{"formula": "non-crystalline In2O3", "case": "reaction In-O + H2 → In-H + H-O of one molecule with one In-O bond, transition state, at a typical 2.23 Å In–O bond, attacked In bonded to 6 O, leaving O to 4 In at 101°, 103° and 114° to the bond", "xc": "r2SCAN+rVV10", "remark": "a learned potential made the glass; reducing the cations instead may be far more favourable", "partial charge of the attacked indium from Bader analysis [e]": 1.94, "partial charge (Bader) on the leaving O [e]": -1.25, "Bader effective charge of the attacking H atom from the molecule [e]": -0.08, "Bader charge of the transferred hydrogen [e]": 0.07}